With r2SCAN molecular dynamics, we obtain for the recoil ejection of SiBr from the surface of H/Si(111) (initially one H atop each surface Si) with 7.8 × 10¹⁴ cm⁻² of the H replaced by Br (T = 0 K, supercell area 1.15 nm², one trajectory following a 16.16 eV outward normal recoil of the whole SiBr species, with its Si atom 2.23 Å deeper than the topmost atom and 3 Si–Si bonds to the surface) a magnetic moment enclosed by the atom-centred spheres of the SiBr at a simulation time of 9.69 fs of 0.00 μ_B, a magnetic moment enclosed by the atom-centred spheres of the SiBr at a simulation time of 19.92 fs of 0.00 μ_B, a magnetic moment enclosed by the atom-centred spheres of the SiBr at a simulation time of 30.5 fs of 0.00 μ_B, a magnetic moment enclosed by the atom-centred spheres of the SiBr at a simulation time of 41.6 fs of 0.25 μ_B, a magnetic moment enclosed by the atom-centred spheres of the SiBr at a simulation time of 55.24 fs of 0.12 μ_B and a magnetic moment enclosed by the atom-centred spheres of the SiBr at a simulation time of 67.69 fs of 0.11 μ_B.